non-SCC DFTB+LJ (tight binding) predicts that SiC<sub>7</sub> (P-43m, no. 215) (biaxial ε<sub>∥</sub> = +2%, (001) plane) has an energy relative to the unstrained cell of 13.23 meV/atom and a mean in-plane stress, positive in tension of 13.99 GPa. LDA predicts that Na2O (Fm-3m) (+1.5% shear strain between [001] and [110]) has an energy relative to the unstrained cell of 0.280 meV/atom and a shear stress of 0.452 GPa. PET-OMat-S (machine-learned potential) gives Mg<sub>4</sub>CuO<sub>5</sub> (I4/mmm, no. 139) (biaxial ε<sub>∥</sub> = +1%, (001) plane) an energy relative to the unstrained cell of 1.436 meV/atom and a mean in-plane stress, positive in tension of 2.360 GPa. LDA gives an atomically thin sheet of GeSSe (+1.5% in-plane biaxial strain) an energy relative to the unstrained cell of 5.536 meV/atom and a mean in-plane stress, positive in tension of 1.658 N/m.